Simulation summary

crystal  space group  case  measured  theory  remark  ΔH_f [eV atom⁻¹]
SnHgS2  P4/mmm  -  -  GGA-PBEsol  -  -0.3
WAs2  C2/m  -  -  GGA-PBE  doubtful: it includes the strain energy of another functional's geometry  -0.1
Al3As2Sb  Cm  -  -  PET-OMAD-S (machine-learned potential)  -  -0.3
TaWC  P3m1  -  -  RPBE  -  -0.4
MoVS2Se2  P-6m2  -  -  r2SCAN+rVV10  doubtful: it includes the strain energy of another functional's geometry  -0.9
Ga2In3P5  Imm2  -  -  MACE-MPA-0 (machine-learned potential)  -  -0.3
Co4W4Si7  I4/mmm  -  -  GGA-PBE  -  -0.4
Ru2FeBi  Fm-3m  -  -  SevenNet-l3i5 (machine-learned potential)  -  0.3
HfZr3N4  C2/m  -  -  r²SCAN  doubtful: it includes the strain energy of another functional's geometry  -1.9
W2MoTaS8  P3m1  -  -  SevenNet-0 (machine-learned potential)  doubtful: it includes the strain energy of another functional's geometry  -0.9
PtPdGe2  P21/m  -  -  GGA-PBE  doubtful: it includes the strain energy of another functional's geometry  -0.5
PtNiSi  F-43m  -  -  SevenNet-0 (machine-learned potential)  -  -0.6
Cd5S3Se2  Cm  -  -  GGA-PBEsol  -  -0.6
MoWTe4  P-6m2  -  -  PET-OMat-S (machine-learned potential)  doubtful: it includes the strain energy of another functional's geometry  -0.2
rock-salt VC  Fm-3m  -  formation enthalpy = -101 kJ/mol, or -0.523 eV/atom (298 K)  GGA-PBEsol  -  -0.5
PbZnSe2  R-3m  -  -  PET-OMAD-S (machine-learned potential)  -  -0.5
LaCuCoGe2  I-4m2  -  -  GGA-PBEsol  -  -0.6
In2TeN  Imma  -  -  GGA-PBE  -  0.3
GaAlO3  I4/mcm  -  -  SevenNet-0 (machine-learned potential)  -  -2.0
AlInN2  Cm  -  -  GGA-PBEsol  doubtful: it includes the strain energy of another functional's geometry  -0.7
Pb2GaSbO6  P4/mmm  -  -  GGA-PBEsol  -  -1.5
HfZrTi2O8  Pm  -  -  SCAN  doubtful: it includes the strain energy of another functional's geometry  -3.6
Sr2Zr2Ir4Ga  C2/m  -  -  optB88-vdW  -  -0.5
InGa2AlSe6  Cm  -  -  rSCAN  doubtful: it includes the strain energy of another functional's geometry  -0.7
L12 Pt3In  -  -  -  GGA-PBEsol  doubtful: it includes the strain energy of another functional's geometry  -0.4
Ni2PdIn3  Cmmm  -  -  DFT-LDA  -  -0.3
AuIn3  Pm-3n  -  -  GGA-PBEsol  -  0.0
TiV2NbO8  Immm  -  -  GGA-PBEsol  -  -2.7
LiMnSnO4  Pmc21  ferromagnetic  -  GGA-PBEsol  -  -1.8
TiSiC2  P3m1  -  -  AM05  doubtful: it includes the strain energy of another functional's geometry  -0.1
Ge4S7Se  P3m1  -  -  DFT-LDA  doubtful: it includes the strain energy of another functional's geometry  -0.3
CdNiCl4  C2/m  -  -  r2SCAN+rVV10  doubtful: it includes the strain energy of another functional's geometry  -1.2